Calculated properties

compound  space group  case  method  remark  result
B1 ZrN  -  after r2SCAN structural relaxation  LAK  -  specific Sharvin conductance, (001) plane 1.06 ×10¹⁵ S/m²; specific Sharvin conductance, (110) plane 1.13 ×10¹⁵ S/m²; specific Sharvin conductance, (111) plane 1.16 ×10¹⁵ S/m²
ferroelectric NbLiO$_3$  -  Li-site Ga  r²SCAN with HSE06 band edges  a further charge may be stable  upper limit of the stable charge-state range 2 e; lower end of the stable charge-state range 1 e
gaseous Co(C12H20P)(acac) (C12H20P has SMILES CC(C)(C)c1ccc(C(C)(C)C)[p-]1)  -  from the crystal with space group P-1, 2 formula units per primitive cell  rev-vdW-DF2  -  dipole moment 2.93 D; average Co–O bond length 1.860 Å; average Co–P bond length 2.334 Å; average Co–C bond length 2.083 Å
one Na adatom on free-standing monolayer 1H-MoS$_2$ with a 21.8° pentagon-heptagon tilt boundary containing Mo-Mo bonds  -  -  HSE06+rVV10 on r²SCAN+rVV10 geometries  not checked against measurements  through-plane migration barrier across the sheet from the landing site 4.59 eV
free-standing (110) slab of monoclinic (P21/c) HfO$_2$ with 8 cation layers  -  double-sided H$_2$O adsorption, 4 per side per 38 Å² cell  one-shot HSE06 on r²SCAN+rVV10 orbitals and geometries  not checked against measurements; some molecules are loosely bound and turn easily; sensitive to the arrangement of H; the k-mesh can miss a band edge  ionisation energy I (mean of top and bottom faces) 7.46 eV; electron affinity referenced to the mean vacuum level of the two surfaces 1.50 eV; theoretical band gap E$_g$ (counting any surface states) 6.0 eV
m-phase ZrO$_2$ (P21/c) containing yttrium at 6.25% and niobium at 6.25% of all cations  -  polar-phase (001) in-plane lattice, ε$_∥$ = 0%, this phase in its lowest-energy epitaxial orientation, single quasirandom Zr$_{28}$Y$_2$Nb$_2$O$_{64}$ supercell  DFT-LDA  not checked against measurements  energy relative to the polar orthorhombic Pca2_1 film -29.4 meV per formula unit
Rh self-diffusion along the Σ3 (112)[1-10] symmetric tilt grain boundary in fcc Rh  -  -  DFT (PBEsol)  the same calculation in r2SCAN missed its lab check  energy of formation of a Rh vacancy 1.73 eV; SIA formation energy of Rh 3.08 eV
2H-WSe$_2$  -  W-site Ca  DD-RSH-CAM  this charge state isn't settled  nearest-neighbor Ca-Se distance (charge state -3) 2.68 Å; off-center displacement of Ca (charge state -3) 0.01 Å
interstitial H in amorphous In-Ga-Zn oxide (In:Ga:Zn = 1:3:2)  -  charge -1, as a hydroxyl whose O is bonded to Zn at 1.99 Å, Ga at 2.10 Å, with the next O 1.85 Å from H  r2SCAN meta-GGA  a learned potential made the glass; this method's wavenumbers just missed their lab check  O-H stretching vibration wavenumber without anharmonic correction 3396 cm-1; O–H bond length 0.981 Å; Bader net charge on hydrogen 0.58 e
low-density non-crystalline InGaZnO$_4$ (mass density 4.75 g/cm³)  -  Zn atom (bonded to 4 O; 2.73 Å from the defect) at interstitial H (charge -1; as a hydroxyl; nearest metals Ga at 2.5 Å, Zn at 2.7 Å, In at 2.8 Å, In at 3.1 Å and In at 3.1 Å)  HSE06 on r²SCAN geometries  such values missed their lab check; a learned potential made the glass; metals trap two of the electrons, and in HSE06 such forms are almost never as stable as charge +1; includes a lasting rearrangement of the glass  ⁶⁷Zn quadrupole coupling constant (C_Q) -26.3 MHz
one Bi atom on free-standing monolayer 1H-WSe2 with two neighbouring empty Se columns  -  -  RPBE on r²SCAN+rVV10 geometries  the same calculation in r2SCAN+rVV10 missed its lab check  E$_{bind}$ at the most favourable binding site, free-atom reference, positive when bound 1.91 eV; saddle-point energy for passing through, measured from the free-atom limit 0.79 eV; energy of the lowest-energy site referenced to the adatom on the pristine sheet -1.97 eV; transition-state energy of through-layer migration, adatom on the pristine layer as reference 0.73 eV
wurtzite AlN  -  C in an interstitial position, charge 0, spin 1, about Cs symmetry, nucleus: N with 4 Al at 1.86 to 1.90 Å, 2.98 Å from the atom with the most spin, mean of 2 alike  HSE06 hybrid DFT  the ground state is unsure  smallest-magnitude principal value of the ¹⁴N hyperfine tensor 3.89 MHz; ¹⁴N principal hyperfine coupling constant (middle by magnitude) 3.92 MHz; A(¹⁴N) principal value (largest in magnitude) 6.28 MHz; part of the ¹⁴N hyperfine constant a$_{iso}$ due to core-electron spin polarization -0.60 MHz
splitting of chemisorbed Ti(C$_2$H$_5$)F$_3$ into adsorbed Ti(C$_2$H$_4$)F$_3$ and a hydrogen adatom on Al-terminated Al$_3$Ti(110)  -  -  harmonic transition-state theory on optB88-vdW//rev-vdW-DF2  the same calculation in rev-vdW-DF2 missed its lab check on barriers; the barrier may be too low, as DFT didn't follow the whole path  200 °C forward rate constant, log10(k/s⁻¹) 6.0; 300 °C forward rate constant, log10(k/s⁻¹) 7.2; 400 °C forward rate constant, log10(k/s⁻¹) 8.1; log10 of the backward rate constant in site⁻¹ s⁻¹ at 300 °C and unit coverages 10.5
YPdSi  Pmmn  r2SCAN structure, axes a < c < b  r²SCAN + Boltzmann transport with a constant mean free path  this method missed its lab check; a component's sign depends on the scattering that is assumed; so anisotropic that a polycrystal's value can lie far from the mean  low-field ordinary Hall constant at 295 K for a field applied along the a direction (positive if hole-like) -0.864 ×10⁻¹⁰ m³/C; ordinary Hall coefficient R$_0$ at 295 K in a weak field parallel to b (negative for electron-like carriers) 9.20 ×10⁻¹⁰ m³/C; low-field ordinary Hall coefficient R$_H$ at 295 K for B ∥ c 3.85 ×10⁻¹⁰ m³/C; ordinary R$_H$ at 295 K (low-field limit, directional average, negative if electron-like) 4.06 ×10⁻¹⁰ m³/C
fragmentation of an isolated AlH$_2$(NH$_3$) molecule into AlH$_2$⁻ and NH$_3$ upon electron attachment  -  -  r²SCAN-D4//ωB97X-D3(BJ)  not checked against measurements  thermochemical onset at 0 K 0.10 eV
bare (0001) face of ruthenium  -  reaction Hf(NMe2)4 → C8H23HfN4* + H* (by C-H scission; Hf(NMe2)4 = tetrakis(dimethylamido)hafnium) at a full inhibitor layer of benzotriazole (bound by benzotriazole → C6H5N3*; 1.9 per nm²), less one molecule per cell,, 1.57 nm² slab cell, gas phase at 10 Pa  transition-state theory on optB88-vdW//r²SCAN+rVV10  not checked against measurements; with estimated vibrations  Arrhenius activation energy of the reaction from the adsorbed state at 250 °C 0.45 eV; log10 of the first-order rate constant for reaction of the adsorbed species, in s⁻¹, at 250 °C 8.8; log10(k_−1/s⁻¹) for the reverse step at 250 °C 6.1; log10 of the reaction probability per impingement at T = 250 °C 0.0
gas-phase reaction TiCl4 + C6H5OH → Ti(OC6H5)Cl3 + HCl  -  second reactant: a molecular model of a phenolic hydroxyl; surface modeled: an oxidised carbon mask, or a resist  transition-state theory with Eckart tunneling on PW6B95-D3(BJ)//ωB97X-D3(BJ)  not checked against measurements  log10 rate constant (cm3 molecule-1 s-1, 100 °C, high-P limit) -19.4; log10 rate constant (cm3 molecule-1 s-1, 200 °C, high-P limit) -18.4; log10 rate constant (cm3 molecule-1 s-1, 300 °C, high-P limit) -17.8; log10 rate constant (cm3 molecule-1 s-1, 400 °C, high-P limit) -17.3
WC(41$\bar{5}$3) twin GB (WC prototype)  -  -  r2SCAN meta-GGA  not checked against measurements  work of separation W$_{sep}$ to relaxed, clean crystal surfaces 4.39 J/m2; bulk cleavage energy on the grain boundary planes 8.44 J/m2
Si(001) 2×1 surface, H-terminated away from the reaction site, with one As atom immediately beneath the site  -  reaction SiHCl3(g) → SiHCl2* + Cl* (dissociative adsorption) at the two atoms of one dimer (bare Si and bare Si), 2.36 nm² supercell  transition-state theory on RPBE//r²SCAN+rVV10  r2SCAN+rVV10 missed its lab check on barriers  log10(rate/s⁻¹) per free site from the gas at 1 Torr, 400 °C -5.7; log10(rate/s⁻¹) per free site from the gas at 1 Torr, 600 °C -4.2; log10(rate/s⁻¹) per free site from the gas at 1 Torr, 800 °C -3.2; log10(rate/s⁻¹) per free site from the gas at 1 Torr, 1000 °C -2.5
diamond cubic Si  -  W in an interstitial position, charge +1, spin 1/2, about C3v symmetry, nucleus: W with 10 Si at 2.43 to 2.79 Å, part of the defect and with the most spin  PBEsol on HSE06 geometries  transition-metal guests' couplings missed their lab check; sensitive to the k-mesh; rough, as it's sensitive to the k-mesh; the orbital term is left out, and may be large; the isotropic part lacks core polarization  axial part b of the tungsten-183 hyperfine interaction (A∥ = a$_{iso}$ + 2b) 3.45 MHz
F_O in amorphous In-Ga oxide (In:Ga = 1:2)  -  at an O site with original bond lengths of 1.90, 1.90 and 1.97 Å (Ga–O) and 2.54 Å (In–O)  DD-PBE0  a learned potential made the glass; not checked against measurements; one site in one model; includes a lasting rearrangement of the glass  (+1/-1) charge transition level below the CBM -0.60 eV
bare (111) face of copper  -  reaction [C2H5S]* + HfCp(NMe2)3 → NMe2* + [C2H5S]Hf(C5H5)(NMe2)2 (HfCp(NMe2)3 = (cyclopentadienyl)tris(dimethylamido)hafnium) at a full inhibitor layer of ethanethiol (bound by EtSH → C2H5S* + ½ H2; 6.1 per nm²), less one molecule per cell,, 1.48 nm² slab cell, gas phase at 10 Pa  transition-state theory on rev-vdW-DF2//r²SCAN+rVV10  not checked against measurements; from a constrained structure, not a true saddle; with estimated vibrations  log10 of the first-order rate constant for reaction of the adsorbed species, in s⁻¹, at 250 °C -13.1
gas-phase reaction Zr(NMe2)4(NH3) → Zr(NMe2)4 + NH3  -  -  r²SCAN-D4//PBE0-D3(BJ)  not checked against measurements  bond dissociation energy at 298 K (as an enthalpy) 40.0 kJ/mol
H_i in a-In-Zn-O (In:Zn = 1:3)  -  mean over samples, Fermi level at the conduction band minimum, against ½H$_2$  HSE06 (relaxed in HSE06)  a learned potential made the glass; not checked against measurements  E$_f$ at the most stable site (q = +1) -1.33 eV; formation energy at the most stable site in charge state -1 (hydride only at charge -1) 1.01 eV